Compound	Space group	Case	Theory	Electron work function [eV]	observed
Cu2InS3(100) surface	Fdd2, orthorhombic	-	r²SCAN+rVV10	5.61	-
DyFe5B2	Immm	(010) surface	r2SCAN	3.56	-
Ta4SiB	P4/mcc	(332) surface	r2SCAN	4.40	-
δ-TaN(100) surface	-	-	r2SCAN	2.85	TaN (phase not stated): work function = 4.3 eV (film, approximate, gate metal)
Lu2Se(20-21) surface	P63/mmc, hexagonal	-	r²SCAN+rVV10	3.87	-
Hg8In	I4/mmm	(110) surface	r²SCAN+rVV10	4.35	-
ZrPt(131) surface	Cmcm, orthorhombic	-	r²SCAN+rVV10	3.86	-
W3B	Cmcm	(131) surface	r2SCAN	4.52	-
Gd2Os3Al(0001) surface	P63/mmc, hexagonal	-	r2SCAN	2.98	-
RuO2(100) surface	I41/amd, tetragonal	-	r2SCAN	4.96	RuO2 (P42/mnm): work function = 5.1 eV
Ta7Fe6(01-15) surface	R-3m, rhombohedral	-	r2SCAN	4.06	-
Hf4NbGe4(101) surface	Pnma, orthorhombic	-	r2SCAN	4.17	-
SrNi3Ge2(11-20) surface	P63/mmc, hexagonal	spin-restricted	r2SCAN	3.66	-
PrZn2Ga2	I4/mmm	(112) surface	r2SCAN	4.15	-
CoPdSb2	P-3m1	(01-12) surface	r²SCAN+rVV10	4.84	-
Pt5Au4(411) surface	I4/mmm, tetragonal	-	r2SCAN	5.54	-